Calculated properties

crystal & space group & system & method & remark & result \\
\hline
Ru (0001), bare & - & reaction FC6H4NH2 → C6H5FN* + H* (by N-H scission), 1.01 nm² supercell & r²SCAN+rVV10 & this method missed its lab check on barriers & activation energy E$_a$ referenced to the adsorbed state 1.00 eV; transition-state energy relative to the separated reactants -2.35 eV \\
solid Ru(C5H4Me)2 & - & molecular solid, space group: P21/c, formula units per primitive cell: 4, packing: hypothetical, from the Fe analog & rev-vdW-DF2 & this method missed its lab check on differences between like compounds; probably too high, as the crystal has no thermal expansion or disorder & S$_{gas}$ − S$_{solid}$ at 298 K and 1 bar 199 J/(mol K) \\
indium gallium zinc oxide & R3m & $\mathrm{Fe_{Ga}}$ center, ordered structure, neutral defect, 5 unpaired electrons, directionally averaged & HSE06 (partly with r²SCAN force constants) + T-matrix and Boltzmann transport & the same calculation in r2SCAN missed its lab check; leaves out scattering by the defect's spin or reorientation; the real, disordered material conducts heat much less well & 300 K lattice thermal conductivity at a defect density of 1E17 cm-3 25.4 W/(m·K); lattice thermal conductivity (LTC) with 1 × 10^18 defects/cm^3 at T = 300 K 25.4 W/(m·K); lattice thermal conductivity κ$_l$ (300 K, 1e19 defects/cm³) 25.4 W/(m·K); 300 K lattice thermal conductivity at a defect density of 1E20 cm-3 25.2 W/(m·K); phonon heat conductivity for 1 × 10²¹ defects per cubic centimeter at 300 K 23.9 W/(m·K) \\
the aqueous half-reaction [Pt(OH)4(H2O)2] + 2 H⁺ + 2 e⁻ ⇌ [Pt(OH)2(H2O)2] + 2 H2O & - & - & r²SCAN-D4/SMD//B3LYP-D4 with 12 explicit outer waters & the method's mean absolute error on like measurements is 0.30 V & E° vs SHE 0.64 V \\
hydroxylated m-HfO$_2$(001), OH_br density = 7.6 nm⁻² (br = bridging) & - & reaction O-H* + ZnEt2 → O-ZnEt* + C2H6 (first ligand exchange), 1.06 nm² surface cell & rev-vdW-DF2//r²SCAN+rVV10 & not checked against measurements & adsorption energy before reaction, E(adsorbed) − E(separated) -0.80 eV; reaction energy ΔE, separated reactants → separated products -1.78 eV; reaction energy ΔE, separated reactants → adsorbed products (before desorption) -2.07 eV; desorption energy of the gas-phase product 0.29 eV \\
V_Si on the Hf/Si-terminated (001) surface of FeB-type HfSi & - & ideal bulk truncation, energetically most favorable termination & r²SCAN & not checked against measurements; uses lower magnetic states in which it wasn't relaxed; this ideal face wouldn't be stable in equilibrium & E$_f$,eff (300 °C, stoichiometric bulk reference) 1.61 eV \\
SiH$_3$Cl on Ni/Si-terminated NiSi(111) & - & - & r²SCAN+rVV10//rev-vdW-DF2 & the same calculation in rev-vdW-DF2 missed its lab check & adsorption energy (negative values indicate binding) -0.37 eV; formation energy taking SiH$_4$(g), HCl(g) and H$_2$(g) as reference states -1.16 eV \\
reaction of adsorbed Ta(CH$_3$O)$_2$N with adsorbed H to form adsorbed Ta(CH$_3$O)N and CH$_3$OH on the N-terminated (10$\bar{1}$1) surface of ε-TaN & - & - & r²SCAN+rVV10//rev-vdW-DF2 & this method puts whole depositions too far uphill & reaction energy with each species adsorbed separately 2.09 eV \\
gaseous Ta2(OiPr)8(OMe)2 in the saturated vapor over solid Ta2(OiPr)8(OMe)2 & - & molecular crystal, space group P$\bar{1}$, Z = 1 in the primitive cell & PBE0-D4//rev-vdW-DF2 & the same calculation in rev-vdW-DF2 missed its lab check on differences between like compounds; melting and decomposition are ignored; this method overstates metal-organics' vapor pressures, on average over tenfold; a very soft mode may overstate the entropy and pressure & mole fraction at the temperature giving a vapor pressure of 1 Torr 0.32 \\
third transition state in the aqueous cleavage of the Si-F bond of Si(OH)3-F by water (helped by NH4⁺) & - & 3 further explicit waters, etchant at 1 mol/L, associative path; at this point: Si-F breaks and 2 H transfers & ωB97M-V/SMD//B3LYP-D4 & - & Wiberg bond order between the central Si and the leaving F 0.23; net atomic charge of the silicon centre from intrinsic atomic orbitals 1.91 e; IAO-derived partial atomic charge on the F being displaced -0.63 e \\
Ir(100) with subsurface interstitial N & - & 1.7 N/nm², most stable site at depth ≤ 2.15 Å & rev-vdW-DF2 & this method missed its lab check on pure metals; the real surface reconstructs, unlike this one & energy of absorption per N atom from NH$_3$ gas with release of 3/2 H$_2$ gas (negative if exothermic) 2.89 eV; energy relative to the adsorbed state N* 2.23 eV \\
Rh2P & Fm-3m & r2SCAN structure & LAK + Boltzmann transport with a constant relaxation time & the same calculation in r2SCAN missed its lab check on Hall coefficients for a constant mean free path & ordinary R$_H$ at 295 K (low-field limit, negative if electron-like) 1.89 ×10⁻¹⁰ m³/C \\
scandium trialuminide & Pm$\bar{3}$m & fluorine trapped by the aluminum vacancy, F adjacent to 1 Al and 2 Sc & r²SCAN & - & F vibrational energy ħω (lowest of three modes, frozen host lattice) 25 meV; F vibrational energy ħω (middle of three modes, frozen host lattice) 26 meV; vibrational quantum hν of F in a rigid host (stiffest of three modes) 47 meV \\
an antiparallel bilayer of WSi2N4 on MoSi2N4 with its upper layer shifted 1/6 of the cell's long diagonal from AbBcBbA AcCbCcA stacking & - & sites lettered from the bottom, anions in capitals, strained to a common lattice, AbBcBbA BaAcAaB is at 1/3 & r²SCAN+rVV10 & not checked against measurements & energy relative to AbBcBbA BaAcAaB stacking 52.40 meV per unit cell; spacing of the atomic planes bounding the van der Waals gap 3.225 Å; electrostatic potential difference (vacuum above minus vacuum below) 1.3 mV \\
gaseous Pt(acac)⁻ & - & triplet, anion of: (acetylacetonato)platinum & ωB97M-V//ωB97X-D3(BJ) & the singlet is spin-contaminated, so the true gap may differ much & electronic energy difference (singlet minus triplet) 0.18 eV \\
amorphous In-Ga-Zn oxide (In:Ga:Zn = 2:1:1) & - & O atom (neighbours Zn at 2.04 Å (which has 4 O), In at 2.18 Å (5 O), In at 2.20 Å (5 O), In at 2.25 Å (6 O)), defect-free, quenched sample 3, 1 eV broadening, energy scale calibrated to ZnO's measured peak & r²SCAN with half a core hole & such values missed their lab check; a learned potential made the glass & E$_{onset}$ (O K-edge, σ = 0.25 Mb) 531.51 eV; normalized first moment of the O K-edge XAS spectrum over 528–548 eV 538.27 eV; O K-edge NEXAFS peak position (1st of 2) 533.7 eV; E$_{peak}$ (O K-edge XAS, 2nd of 2 peaks) 538.4 eV \\